We ran r2SCAN+rVV10 on the (11-20) surface of Cr2Mn (space group P-3m1) (9.8 Å film) and found that its surface energy is 3.81 J/m^2. When a CoPTe(010) slab (space group Pca21, No. 29) (film 5.8 angstroms in thickness) is calculated with DFT-r2SCAN, the EA is 4.42 eV. We ran DFT-PBEsol on the V_Ga× defect in intermetallic OsGa2 (space group Fddd, No. 70) (Ga-rich case, periodic cell with 36 atoms) and found that its E_f is 2.85 eV. When the v_V× defect in vanadium iridium oxide (VIrO5) (space group C2/c, No. 15) (vs. pure elements, 28 atoms/cell) is calculated with DFT-r2SCAN, the E_f is 11.01 eV. We ran r2SCAN+SOC on the La_Nb defect in niobium oxide (Nb4O5) (space group P42/nmc, No. 137) (1 out of 16) and found that its density of electronic states g(E) within roughly 0.4 eV on either side of the Fermi level is 0.287 states/eV per atom. We ran DFT-r2SCAN on a neutral B interstitial in NbMo3As6 (space group Cm) (30-atom cell) and found that its density of electronic states g(E) within roughly 0.4 eV on either side of the Fermi level is 0.397 states/eV per atom. We ran DFT-HSE06 on vanadium incorporated on the Ga sublattice in chalcopyrite CuGaTe2 (1 out of 10) (remark: doubtful: the step to a band edge, which was taken from another method's bands, may not hold here) and found that its calculated largest energy gap near the Fermi level is 1.329 eV and its calculated HOMO-LUMO energy gap ΔEHL is 1.329 eV. Experimentally, undoped CuGaTe2 (chalcopyrite, I-42d) has a band gap of 1.23 eV. When indium gallium phosphide (In3Ga5P8) (space group Pmm2, No. 25) is calculated with DFT-PBEsol, the calculated largest energy gap near the Fermi level is 1.001 eV and the calculated HOMO-LUMO energy gap ΔEHL is 1.001 eV. We ran DFT-r2SCAN on lanthanum chromium iridium phosphide (La2CrIr3P4) (space group P-4m2, No. 115) (remark: not the ground state) and found that its lattice parameter along the a axis is 4.214 Å and its cell length c is 9.707 Å. When intermetallic Cu2RhTi2Al (space group I4/mmm, No. 139) is calculated with rMS-RPBEl, the calculated bandgap is 0.00 eV. We ran DFT-HSE06 on Ga substituting for Cd in MgCdHg2Se4 (space group I-42m) (1 in 4) and found that its calculated largest energy gap near the Fermi level is 0.938 eV and its calculated HOMO-LUMO energy gap ΔEHL is 0.000 eV. When the Li_Cu defect (site 2 of 2) in intermetallic PtCu3 (space group I4/mmm, No. 139) (1 out of 24) is calculated with r2SCAN+SOC, the density of electronic states g(E) within roughly 0.4 eV on either side of the Fermi level is 0.374 states/eV per atom.